ordered In0.5Ga0.5P0.75As0.25 in R3m, rhombohedral, +3% biaxial strain in the (0001) plane, other dimensions held by DFT-PBEsol => mean distance to the nearest neighbour 2.475 Å, shortest distance from As to its first shell of neighbours 2.466 Å, longest distance from As to its first shell of neighbours 2.598 Å